Q: What does TASK give for pyrite-type SiN<sub>2</sub>?
A: The median energy of the optical transitions is 12.37 eV.

Q: What does MS1 give for the (11-20) surface of SnPb<sub>2</sub>STe<sub>2</sub> [P3m1] (thickness t = 11.0 Å) (remark: doubtful: it includes the strain energy of another functional's geometry)?
A: The surface energy is 0.3 J/m².

Task: estimate the r2SCAN result for an Ag dopant on a Cu site (Ag<sub>Cu</sub>) in GaCu<sub>2</sub>La<sub>2</sub> [C2/m] (1-in-14 replacement).
Answer: lattice constant a 7.051 Å, lattice constant b 9.206 Å, lattice constant c 4.352 Å, mean distance from the doped site to its 10 nearest neighbours 3.044 Å and change in volume per atom 1.341 %

Task: estimate the HSE06 result for MoHfSi<sub>4</sub> [P4/mmm].
Answer: density of states within about 0.2 eV of the Fermi level 0.204 states/eV per atom

Task: estimate the r2SCAN result for the (100) surface of Al<sub>2</sub>InSb<sub>3</sub> [C2] (thickness t = 6.7 Å).
Answer: ionization potential 5.0 eV

Task: estimate the HSE06 result for the (001) surface of InZn<sub>2</sub>La [Pmma] (thickness t = 7.7 Å).
Answer: work function 3.5 eV

Task: estimate the PBEsol result for an Ag dopant on a Mg site (Ag<sub>Mg</sub>) in Zn<sub>2</sub>MgSe<sub>2</sub>Te [Imm2] (1-in-5 replacement) (remark: doubtful: the moment doesn't fit the electron count, so bands are partly filled on this k-mesh).
Answer: net spin moment of the cell 0.671 μB and largest spin moment on one atom 0.116 μB

Task: estimate the HSE06 result for BeHgZnS3 [Imm2].
Answer: calculated widest gap near the Fermi level 2.340 eV and calculated gap between filled and empty levels 2.340 eV

Q: What does r2SCAN give for the (0001) surface of Mg3YSc3 [P63/m] (7.8 Å film)?
A: The surface energy is 1.1 J/m².

Task: estimate the PBEsol result for Zn<sub>2</sub>Cd<sub>4</sub>Mg<sub>2</sub>PTe<sub>7</sub> [Cm] (distant dopant pair) (remark: doubtful: the reference from which the result counts may be unsound).
Answer: interaction energy of the pair (negative for attraction) 0.013 eV

Q: What does LAK give for a S dopant on a Se site (S<sub>Se</sub>) (site 2 of 3) in Cd<sub>3</sub>Se<sub>2</sub>Te [Fdd2] (1-in-8 replacement) (remark: doubtful: it includes the strain energy of another functional's geometry)?
A: The substitution energy is -0.2 eV.

Q: What does HISS+SOC give for the (100) surface of In<sub>5</sub>AsSb<sub>4</sub> [I-4] (thickness t = 20.3 Å)?
A: The ionization potential is 4.5 eV.

Task: estimate the LDA result for Te substituting for Sb in CaZnSbH [R-3m] (1 in 8) (remark: doubtful: it includes the strain energy of another functional's geometry).
Answer: substitution energy 0.1 eV

Task: estimate the PBEsol result for an O dopant on a N site (O<sub>N</sub>) (next to 3 Cr and 3 Ti) in ZrTi<sub>2</sub>CrN<sub>4</sub> [R3m] (1-in-16 replacement).
Answer: lattice constant a 3.045 Å, lattice constant c 29.00 Å, mean distance from the doped site to its 6 nearest neighbours 2.182 Å and change in volume per atom 0.257 %

Q: What does HSE06 give for a neutral In vacancy in MnIn2SnO6 [R-3] (30-atom cell, from the pure elements) (remark: not the ground state; doubtful: it includes the strain energy of another functional's geometry)?
A: The defect formation energy is 5.0 eV.

Task: estimate the r2SCAN result for BaCoRhGe2 [I-4m2].
Answer: volume 21 Å³ per atom

Task: estimate the r2SCAN result for the (100) surface of Fe<sub>7</sub>Si [I4/mmm] (thickness t = 9.8 Å).
Answer: work function 4.8 eV

Task: estimate the PBEsol result for a Ta dopant on a W site (Ta<sub>W</sub>) in ReW<sub>2</sub>O<sub>9</sub> [Cmmm] (1-in-4 replacement).
Answer: density of states within about 0.4 eV of the Fermi level 0.078 states/eV per atom

Task: estimate the HSE12s result for the (11-20) surface of CsGeBiBr<sub>6</sub> [P312] (thickness t = 10.9 Å).
Answer: calculated band gap 3.5 eV

Q: What does r2SCAN give for a W dopant on a Mo site (W<sub>Mo</sub>) (site 1 of 2) in alpha-nickel molybdate (x_W = 25%)?
A: The net spin moment of the cell is 8 μB and the largest spin moment on one atom is 1.667 μB.

Task: estimate the r²SCAN+SOC result for SnPd<sub>2</sub>Pt<sub>2</sub> [C2/m].
Answer: density of states within about 0.2 eV of the Fermi level 0.555 states/eV per atom

Q: What does PBEsol give for a neutral missing S atom (v<sub>S</sub>) (next to 1 Sn and 2 W) in a sheet of MoWSnS<sub>6</sub> (27-atom simulation cell)?
A: The electron affinity is 4.9 eV.

Q: What does rigid-ion Morse (force field) give for Sn<sub>2</sub>SrBa<sub>3</sub>O<sub>8</sub> [Cm] (remark: doubtful)?
A: The bulk modulus is 102 GPa.

Q: What does HSE06 give for the (0001) surface of Pb<sub>2</sub>HgSr<sub>4</sub> [R-3m] (thickness t = 9.2 Å)?
A: The electron affinity is 2.2 eV.